Simulation summary

compound	space group	system	method	remark	result
Ca1 F4 Hf2 O4 Sr1	Pm	-	DFT (PBE)	-	calculated electronic band gap 4.56 eV
L10 FePt	P4/mmm	(110) surface, 11.4 Å film	DFT (PBE)	-	total magnetic moment per atom 1.65 μB/atom
Ba1 O6 Sn1 Sr1 Ti1	Pmmm	-	HSEsol	doubtful: it includes the strain energy of another functional's geometry	formation energy referenced to the P4/mmm phases of Ba2SnTiO6 and Sr2SnTiO6 3.029 meV atom⁻¹
Pt1 Se1 Te1	P3m1	(11-20) surface, 7.8 Å film	DFT (PBE)	doubtful: it includes the strain energy of another functional's geometry	surface energy per unit area 0.88 J m⁻²
ordered SnS1.5Te0.5	Ima2	substitutional Cl impurity at the S site (site 1 of 2), 1 in 12	r2SCAN+D3(BJ)	-	calculated energy gap between occupied and unoccupied states 0.000 eV
Cl1 Na1	-	substitutional S impurity at the Cl site, 1 in 16	DFT (PBE)	-	M_tot per cell 0.998 μ_B; max. atomic spin moment m_s 0.478 μ_B
Hf1 O4 V1	P21	(001) surface, 5.0 Å film	DFT (PBEsol)	-	work function 2.97 eV
Cd1 Cu1 Se2	R3m	(11-20) surface, 4.0 Å film	MACE-MPA-0 (machine-learned potential)	-	surface energy per unit area 0.17 J m⁻²